DFT results

| Crystal | Case | Theory | Remark | Co 2p3/2 core-level binding energy relative to EF (calibrated against one experimental peak) [eV] |
|---|---|---|---|---|
| pristine Co(0001) | surface Co atom (bonded to 9 Co, and to Cl and W of the adsorbate; 0.1 Å above the adsorbate-free surface's top heavy atom; one of 2 alike) beside reacted WOCl4 (split into Cl3OW (on Co) and Cl (on Co)), adsorbed at a surface density of 1.19 × 10¹⁴ per cm² | RPBE ΔSCF on r²SCAN+rVV10 geometries | its lab check passed, but had no case like this; its calibration, in a metal, may not carry over; other products may be lower; about the mean of a spin-split line | 778.05 |